With ωB97M-V//r2SCAN+rVV10, we obtain for the reaction OH* + AcOH → OAc* + H2O (AcOH = acetic acid) on amorphous TiO2 film surface with an areal OH density of 4.1/nm² (cell footprint 1.46 nm²) (remark: not checked against measurements; one patch of a glass that a learned potential made) a reaction energy with the products still adsorbed, referenced to the separated reactants of -1.22 eV, an energy of the separated products relative to the separated reactants of -0.74 eV and an energy of desorption of the volatile product of 0.48 eV.
With B2GP-PLYP-D3(BJ)//ωB97X-D3(BJ), we obtain for the gas-phase DI channel e⁻ + HfHCl2 → 2e⁻ + HfCl2⁺ + H (remark: not checked against measurements) a thermodynamic threshold (T = 0 K) of 10.44 eV.
Calculations on a substitutional I impurity at a lattice site 2.3 Å beneath the (111) surface of Pd with r2SCAN+rVV10 on rescaled rev-vdW-DF2 geometries (remark: the same calculation in rev-vdW-DF2 missed its lab check on pure metals) yield an incorporation energy of I in place of Pd (I supplied by gaseous HI minus ½ H2, displaced atom going to crystalline Pd) of 0.29 eV and a ΔE_seg (this site minus the equivalent site at 4.5 Å depth) of -0.11 eV.
With transition-state theory on optB88-vdW//r2SCAN+rVV10, we obtain for the reaction RuO4 → RuO4* (in which the surface's Si-N bond parts) at a full inhibitor layer of benzenethiol (bound by PhSH + NH2* → C6H5S* + NH3; 3.4 per nm²), less one molecule per cell, on amorphous Si3N4 with 4.3 NH2 and 4.3 NH per nm² (1.16 nm² cell, gas at 10 Pa) (remark: not checked against measurements; a higher saddle may lie on the way; from a constrained structure, not a true saddle; its edge-sharing tetrahedra may be unusually reactive; one patch of a glass that a learned potential made; the slab has a lower form; with estimated vibrations) a decadic logarithm of the rate coefficient in s⁻¹ for reaction out of the adsorbed state at 250 °C of -14.2.